{"compound": "a-Al2O3", "system": "one He atom, bottleneck site of one supercell, within a ring formed by 5 Al and 5 O atoms, centred 1.76 Å from the closest atom of the undistorted network, shortest contact He···Al = 1.86 Å", "method": "rev-vdW-DF2 on r²SCAN+rVV10 geometries", "remark": "not checked against measurements; a learned potential made the glass", "permeation barrier (highest point on the lowest-barrier path through the glass, relative to the free gas) [eV]": 1.47, "bottleneck energy of the easiest diffusion path through the glass, relative to the most stable site [eV]": 1.33}
{"compound": "wurtzite-type GaN with lanthanum substituted on 8.33% of the cation sites", "system": "(0001) thin film under -3% biaxial strain, one quasirandom Ga44La4N48 supercell, monodomain state", "method": "DFT-PBEsol", "remark": "not checked against measurements", "piezoelectric constant e33 [C/m²]": 0.52, "piezoelectric constant e31 [C/m²]": -0.73, "piezoelectric constant e15 [C/m²]": -0.55, "e31,f [C/m²]": -0.90}
{"compound": "C-substituted Pca2₁ Hf0.5Zr0.5O2, 6.25% of cation sites", "system": "cell relaxed to zero stress, single Hf15Zr15C2O64 SQS, lowest-energy polarization inversion path found with no imposed uniformity, 32 f.u.", "method": "DFT (LDA)", "remark": "not checked against measurements", "polarization switching barrier [meV per formula unit]": 54.6}
{"compound": "amorphous In-Ga-Zn-O (In:Ga:Zn = 3:1:2)", "system": "96 O atoms, pristine, quenched model 7", "method": "DFT-r2SCAN", "remark": "not checked against measurements; a learned potential made the glass", "average initial-state chemical shift in O 1s binding energy for the 19 atoms coordinated to 3 In and 1 Zn, with respect to the mean over all oxygen atoms [eV]": -0.09, "initial-state ΔBE(O 1s), avg. of the 11 atoms bonded to 4 In vs. avg. of all O [eV]": 0.00, "mean initial-state ΔEB(O 1s) of the 8 atoms bonded to 1 In, 1 Ga and 1 Zn (vs. mean of all O) [eV]": -0.16, "mean initial-state ΔEB(O 1s) of the 7 atoms bonded to 1 In, 1 Ga and 2 Zn (vs. mean of all O) [eV]": 0.36}
{"compound": "gas-phase dissociative ionization e⁻ + GaF3(OMe2) → GaF3 + Me2O⁺ + 2 e⁻", "method": "ωB97M-V//ωB97X-D3(BJ)", "remark": "not checked against measurements", "thermochemical onset at 0 K [eV]": 11.03}
{"compound": "the reaction CH3CH* → CH3C* + H* on Al/Co-terminated CoAl(110)", "method": "harmonic transition-state theory on RPBE//rev-vdW-DF2", "log10 of the forward rate coefficient in s⁻¹ at 200 °C": 12.9, "log10 of the forward rate coefficient in s⁻¹ at 300 °C": 12.9, "log10 of the forward rate coefficient in s⁻¹ at 400 °C": 12.9, "log10 of the reverse rate constant in s⁻¹ at 300 °C, per site at unit coverages": 5.5}
{"compound": "transition state of the gas-phase abstraction Rh(C2H4)2(acac) + CH3 → Rh(CH3C(O)CHC(CH2)O)(C2H4)2 + CH4", "system": "doublet path; acac: acetylacetonate", "method": "ωB97X-D3(BJ)", "imaginary frequency magnitude [cm⁻¹]": 1657, "sum of Hirshfeld atomic charges Σq over the fragment from reactant 1 [e]": -0.02, "spin density summed over the first reactant's atoms": 0.46}
{"compound": "pristine Au(111)", "system": "ordered monolayer of the alkyne C10H18 (R-C≡CH → RCC* + ½ H2, R = octyl), packing density 3.92 molecules/nm², 2 per supercell", "method": "optB88-vdW on rev-vdW-DF2 geometries", "remark": "not checked against measurements; without the herringbone reconstruction", "per-molecule reaction energy ΔEr (from the uncoated surface and gaseous reactant, ΔEr < 0 favorable) [eV]": -0.60}
{"compound": "the gas-phase reaction Pb(OH)3 → Pb(OH)2 + OH", "method": "ωB97M(2)//PBE0-D3(BJ)", "remark": "not checked against measurements", "reaction enthalpy for bond cleavage at 298 K [kJ mol⁻¹]": 86.6}
{"compound": "N_O in amorphous Ga-Zn oxide (Ga:Zn = 2:1)", "system": "on a threefold-coordinated O site with Ga neighbors at 1.84, 1.86 and 1.89 Å in the pristine host", "method": "HSE06 (relaxed in HSE06)", "remark": "a learned potential made the glass; not checked against measurements, and a related check on crystals missed; one site in one model", "O-vacancy filling reaction energy vs. ½N2 (q_empty = 0, q_filled = -1, EF at CBM, favorable below zero) [eV]": -1.07, "O-vacancy filling reaction energy vs. ½N2 (q_empty = +2, q_filled = -1, EF at CBM, favorable below zero) [eV]": -2.34}
{"compound": "gaseous dmamp⁻", "system": "singlet, anion of: 1-dimethylamino-2-methyl-2-propoxyl radical", "method": "ωB97X-D3(BJ)", "zero-point energy EZP [eV]": 5.319}
{"compound": "Cu2Ge2Sr", "space_group": "I4/mmm", "system": "geometry optimized at the r²SCAN level", "method": "r²SCAN + Boltzmann transport with a constant mean free path", "remark": "this method missed its lab check; the bands' parts of the mean Hall coefficient nearly cancel, so unequal scattering could change even its sign", "ordinary Hall effect (OHE) coefficient in a weak a-axis magnetic field at 295 K (negative for electrons) [×10⁻¹⁰ m³/C]": 1.21, "low-field ordinary Hall coefficient RH at 295 K for B ∥ c [×10⁻¹⁰ m³/C]": -0.519, "ordinary Hall effect (OHE) coefficient averaged over orientations at 295 K (weak field, negative for electrons) [×10⁻¹⁰ m³/C]": 0.631}